- CaPtN in P4₂/mmc, biaxially strained by +4.5% in the (110) plane, cell otherwise fixed: HSE06 frequency of the lowest Γ-point optical mode (negative values denote imaginary frequencies) 46.66 cm-1
- Cd₂SiGeN₄ in I-4: LDA atomic volume 12.1 Å³/atom
- WTi₃C₄ in I4/mmm: PBEsol formation energy per atom -0.78 eV/atom
- NiAu₂Zn in Pmmm: WC density of states within about 0.2 eV of the Fermi energy 0.501 states/eV per atom, average v_F 5.928 10⁵ m/s
- BaYAgSe3 in Cmcm: PBEsol G_H 25.29 GPa, VRH-averaged elastic modulus E 64.78 GPa, ν_H 0.281, longitudinal sound speed in the polycrystalline material 3.690 km/s, transverse elastic wave velocity in the polycrystal 2.037 km/s
- ordered Sn₀.₃₇₅Ge₀.₆₂₅ in P-43m: PET-OMat-S (machine-learned potential) atomic volume 28.5 Å³/atom
- WGeSi in P-62m, keeping the RuGeSi lattice: r²SCAN (remark: doubtful) density of states within about 0.2 eV of the Fermi energy 0.498 states/eV per atom
- Ca₂AuP in R3m, keeping the Ba₂AuP lattice: r²SCAN (remark: doubtful: two programs disagree under PBEsol) average of the 6 shortest interatomic distances from the Ca site 3.250 Å
- TiTaNbIr in F-43m, -1% (001) biaxial strain: HSE06 frequency of the lowest Γ-point optical mode (negative values denote imaginary frequencies) 156.9 cm-1
- LuYO₃ in P2/m: GAM atomic volume 13.8 Å³/atom
- ZnTiN2 in I-42d: PBEsol B_0 172 GPa
- ordered Mg₀.₇₅Hg₀.₂₅Te in P-43m: SG4 atomic volume 33.5 Å³/atom